Computed values

compound; system; theory; remark; rise in G at 25 °C evaluated between the same two points as the ωB97M-V barrier [kJ/mol]
aqueous-phase cleavage of the Si(OH)F-Si backbond by HF on an edge of the H-capped Si10 cage model of Si(100); plus 3 explicit H2O, etchant conc. 1 M, proceeding associatively; B3LYP-D4/C-PCM; this method missed its lab check; 79.3